DFT results

Calculations on the gas-phase reaction SnCl2(AsH3) → SnCl2 + AsH3 with PBE0-D3(BJ) yield a Sn-L bond length in the reactant (L = leaving ligand, bound through As) of 2.941 Å, a Wiberg-Mayer bond order to the leaving group (total) of 0.47, a relaxed force constant (1/compliance constant) of the scissile bond of 31 N/m, a q_Bader(leaving ligand) in the reactant of 0.14 e and an electronic dissociation energy with fragments kept at their geometries in the reactant of 54 kJ mol⁻¹.
Calculations on the gas-phase reaction SnH2(AsH3) → SnH2 + AsH3 with PBE0-D3(BJ) yield a Sn-L bond length in the reactant (L = leaving ligand, bound through As) of 2.784 Å, a Wiberg-Mayer bond order to the leaving group (total) of 0.61, a relaxed force constant (1/compliance constant) of the scissile bond of 55 N/m, a q_Bader(leaving ligand) in the reactant of 0.12 e and an electronic dissociation energy with fragments kept at their geometries in the reactant of 74 kJ mol⁻¹.